Simulation summary

orthorhombic Ba$_{3}$Zr$_{2}$O$_{7}$ [Immm, #71] (lattice fixed to that of Ba$_{3}$Ti$_{2}$O$_{7}$) was studied in r2SCAN, where its mean distance to the nearest neighbour equals 2.176 Å and its mean distance from the Zr site to its 6 nearest neighbours equals 2.034 Å. orthorhombic Ag$_{3}$BiSe$_{4}$ [Fmm2, #42] was studied in TM, where its density of states within about 0.4 eV of the Fermi level equals 0.581 states/eV per atom. Within PBEsol, monoclinic Ti$_{2}$NbVO$_{8}$ [P2/m, #10] (biaxially strained by +1.5% in the (001) plane, cell otherwise fixed) is found to have a computed band gap of 0.00 eV. Within PET-MAD-S 1.6+D3(BJ) (machine-learned potential), orthorhombic ScNbF$_{8}$ [Amm2, #38] is found to have a volume of 11.8 Å³/atom. monoclinic BaSrGeS$_{4}$ [P2$_{1}$/m, #11] was studied in B1WC, where its computed band gap equals 3.58 eV. hexagonal TiNi$_{7}$ [P$\bar{6}$m2, #187] was studied in r2SCAN, where its net moment equals 0.31 μB/atom. Within MACE-MPA-0 (machine-learned potential), UPd5Al2 [No. 139] (+1.5% (110) biaxial strain) is found to have a volume of 16.2 Å³/atom. Within PBEsol, GdMnRuGe2 [I-4m2] (+3% biaxial strain in the (001) plane, other dimensions held) is found to have a density of states within about 0.2 eV of the Fermi level of 0.384 states/eV per atom, a spin polarisation near the Fermi level of -32.98 %, a largest spin moment on one atom of 6.827 μB, an energy relative to the unstrained cell of 25.95 meV/atom and a mean in-plane stress, positive in tension of 7.816 GPa. Within evGW0@r²SCAN, Zn3S2Se [P63mc] (at 8 GPa) is found to have a computed smallest direct gap of 3.589 eV. trigonal Ta$_{2}$W$_{9}$Mo [P$\bar{3}$m1, #164] (biaxially strained by +0.8% in the (11$\bar{2}$0) plane) was studied in PBEsol, where its volume equals 16.1 Å³/atom. Within HSE06, orthorhombic Hf$_{2}$VC$_{2}$N [Imm2, #44] is found to have a computed band gap of 0.00 eV. tetragonal Ba$_{2}$FeZnN [P4/mmm, #123] was studied in HSE06 (remark: not the ground state; doubtful), where its lowest optical phonon at the zone centre (negative if imaginary) equals 41.82 cm⁻¹. Within PBEsol+DMFT, TiV3Sn2Ge2 [P3m1] is found to have a largest lasting moment of a d shell in the paramagnet of 0.534 μB, a largest instantaneous moment of a d shell of 2.038 μB and a mass enhancement of the quasiparticles of 1.461. tetragonal ScMn$_{3}$Ag$_{12}$ [P4/mmm, #123] was studied in PBEsol (remark: not the ground state), where its density equals 9.344 g/cm³, its mean distance to the nearest neighbour equals 2.845 Å, its lattice constant a equals 4.061 Å, its lattice constant c equals 16.21 Å and its mean distance from the Ag site to its 12 nearest neighbours equals 2.870 Å. Within LDA, an atomically thin sheet of zinc chloride (+1.5% in-plane biaxial strain) is found to have an electron affinity of 3.30 eV. Within SCAN, rhombohedral Sc$_{2}$In$_{2}$GaN$_{5}$ [R3m, #160] (P = 10 GPa) (remark: doubtful) is found to have a hole mass (harmonic mean over directions) of 0.455 m_e. Within r²SCAN+D3(BJ), 2H-TaS2 [P63/mmc] is found to have a density of states within about 0.2 eV of the Fermi level of 0.758 states/eV per atom and an energy relative to the P42/mnm structure of -147.2 meV/atom. NaO2I [C2/c] was studied in AM05, where its mean electron mass equals 0.55 m_e. hexagonal chromium(II) sulfide [P6$_{3}$/mmc, #194] (biaxially strained by -1.2% in the (0001) plane) was studied in HSE06, where its density of states within about 0.2 eV of the Fermi level equals 0.398 states/eV per atom and its largest spin moment on one atom equals 2.945 μB. In experiments on unstrained CrS (monoclinic, C2/c), the ordered moment is 3.4 μB (for Cr, neutron diffraction). rhombohedral Sn$_{7}$Si$_{4}$C$_{3}$ [R3m, #160] was studied in PBEsol, where its energy of formation equals 0.49 eV/atom. rhombohedral HgMg$_{4}$S$_{2}$Te$_{3}$ [R3m, #160] was studied in PET-OMAD-S (machine-learned potential), where its volume equals 29.0 Å³/atom. Within r2SCAN, trigonal MoRu$_{6}$Co$_{3}$ [P3m1, #156] (biaxially strained by +1% in the (10$\bar{1}$0) plane) is found to have a lattice constant c of 21.13 Å, a density of 11.04 g/cm³, a mean distance to the nearest neighbour of 2.580 Å, a shortest distance from Ru to its first shell of neighbours of 2.574 Å, a longest distance from Ru to its first shell of neighbours of 2.712 Å and a strain normal to the (10-10) plane of -0.756 %. Within r2SCAN, orthorhombic NiCoSe$_{3}$ [Cmc2$_{1}$, #36] is found to have an energy of formation of -0.25 eV/atom. tetragonal LiMnSb [P4/nmm, #129] was studied in LDA (remark: not the ground state; doubtful: it includes the strain energy of another functional's geometry), where its energy of formation equals 0.09 eV/atom.